Calculated properties

Q: What does transition-state theory on r²SCAN+rVV10 give for the reaction HfCpCl3 → C5H4Cl3Hf* + H* (by C-H scission, on the surface's metal atoms; HfCpCl3 = trichloro(cyclopentadienyl)hafnium) on bare c-TaN(100) (distorted) (1.54 nm² supercell, gas pressure 10 Pa) (remark: this method missed its lab check on sticking probabilities; a structure isn't fully relaxed; its electronic state is in doubt; the ideal slab's distortion is peculiar to this cell; with estimated vibrations)?
A: The log10 of the net rate per site in s⁻¹, ignoring competing reactions (150 °C) is 0.5, the log10 of the net rate per site in s⁻¹, ignoring competing reactions (250 °C) is 2.8, the log10 of the net rate per site in s⁻¹, ignoring competing reactions (350 °C) is 3.9 and the log10 of the net rate per site in s⁻¹, ignoring competing reactions (450 °C) is 4.0.

Q: What does transition-state theory on r²SCAN+rVV10 give for the reaction [C6H6N]* + GaCl3 → Cl* + [C6H6N]GaCl2 at a full inhibitor layer of aniline (bound by aniline + OH* → C6H6N* + H2O; 4.5 per nm²) on amorphous Al₂O₃ with 7.2×10¹⁴ OH/cm² (1.11 nm² supercell, gas pressure 10 Pa) (remark: not checked against measurements; an unconfirmed saddle; one patch of a glass that a learned potential made; the slab has a lower form; with estimated vibrations)?
A: The log10 of the net rate per site in s⁻¹, ignoring competing reactions (150 °C) is -16.1, the log10 of the net rate per site in s⁻¹, ignoring competing reactions (250 °C) is -13.4 and the log10 of the net rate per site in s⁻¹, ignoring competing reactions (350 °C) is -11.6.